crystal; space group; case; method; A_iso(¹³C) [MHz]; b(¹³C) (where A∥ = a + 2b) [MHz]; integrated spin magnetization in the atom's Voronoi volume [electrons]; PAW-sphere s spin population of the atom [electrons]; PAW-sphere p spin population of the atom [electrons]
4H-SiC; P63mc; interstitial C, 4H polytype, charge +1, spin 1/2, about C1 symmetry, nucleus: C with 1 C at 1.31 Å and 2 Si at 1.82 to 1.83 Å, part of the defect and with the most spin; HSE06; 30.9; 46.1; 0.433; 0.012; 0.233